[r2SCAN] Ba₄CoCuAg₂N₂ [No. 139]: lowest optical phonon at the zone centre (negative if imaginary) = -26.08 cm⁻¹
[PBEsol] Cs₅F₄Cl [No. 12], [100], [010] shear strain component = +3.38%: lowest optical phonon at the zone centre (negative if imaginary) = 30.38 cm⁻¹, mean electronic relative permittivity = 2.464, long-wavelength refractive index (mean over directions) = 1.570
[PBEsol] CdGa₄Sb₄Se [No. 160]: lowest optical phonon at the zone centre (negative if imaginary) = 28.81 cm⁻¹
[HSE06] Zn₆S₃Se₂Te [No. 156], +1.5% biaxial strain in (0001), no Poisson relaxation: lowest optical phonon at the zone centre (negative if imaginary) = 33.39 cm⁻¹